Computed values

According to r2SCAN, Cs4Cd6S9 (space group P1) has a bulk modulus of 22 GPa.
At the r2SCAN level, Ti9In4C6 (space group #164) shows a bulk modulus of 150 GPa.
At the r2SCAN level, Ag4GaTa3O12 (space group #148) shows a bulk modulus of 205 GPa.
According to r2SCAN, LuInF6 (space group #11) has a bulk modulus of 89 GPa.
According to r2SCAN, NiCu4Zn (space group #174) has a bulk modulus of 164 GPa.
According to r2SCAN, ZrPtAu2 (space group Pmmn) has a bulk modulus of 178 GPa.
At the r2SCAN level, SrLaPt6P2 (space group #10) shows a bulk modulus of 151 GPa.
According to r2SCAN, MnTi7O16 (space group #10) has a bulk modulus of 235 GPa.
According to r2SCAN+rVV10, K2HgB3CN2 (space group #5) has a bulk modulus of 51 GPa.
At the r2SCAN+U level, FeCr(PO4)2 (space group #12) shows a bulk modulus of 121 GPa.
At the r2SCAN level, NbCr4N (space group #129) shows a bulk modulus of 163 GPa.
At the r2SCAN level, TlSc8Se3S9 (space group P-3m1) shows a bulk modulus of 29 GPa.